Computed values

Within r2SCAN+rVV10, Li6ZnGeSi2Te2Se8 in P21, monoclinic is found to have a formation energy of -0.9 eV per atom.

Within r2SCAN meta-GGA, Ba<sub>39</sub>RuO<sub>40</sub> in P4/m, tetragonal is found to have a formation energy of -2.7 eV per atom.

Mg<sub>4</sub>Au<sub>2</sub>O<sub>3</sub> in P-3m1, trigonal was studied in r2SCAN meta-GGA, where its formation energy equals -2.0 eV per atom.

MgBe<sub>3</sub>TeSe<sub>3</sub> in Pmn2<sub>1</sub>, orthorhombic was studied in r2SCAN meta-GGA, where its formation energy equals -0.9 eV per atom.

Within r2SCAN meta-GGA, YBi<sub>7</sub>O<sub>12</sub> in P1, triclinic is found to have a formation energy of -1.6 eV per atom.

Within r2SCAN meta-GGA, Bi13O20 in R3 is found to have a formation energy of -1.2 eV per atom.

Cs<sub>2</sub>AgTaTe<sub>4</sub> in Fddd, orthorhombic was studied in r2SCAN+rVV10, where its formation energy equals -0.8 eV per atom.

Within HSEsol, Ba<sub>23</sub>AgW<sub>7</sub>TcO<sub>48</sub> in F-43m, cubic is found to have a formation energy of -2.6 eV per atom.

Within r2SCAN meta-GGA, Ti<sub>7</sub>GeO<sub>16</sub> in Cm, monoclinic is found to have a formation energy of -3.1 eV per atom.

VPt in P4/mmm, tetragonal was studied in r2SCAN meta-GGA, where its formation energy equals -0.6 eV per atom.

Sc<sub>7</sub>MoBr<sub>12</sub> in R-3, rhombohedral was studied in r2SCAN+rVV10, where its formation energy equals -1.5 eV per atom.

Within HSE06 hybrid DFT, LuCuS<sub>2</sub> in Pnma, orthorhombic is found to have a formation energy of -1.5 eV per atom.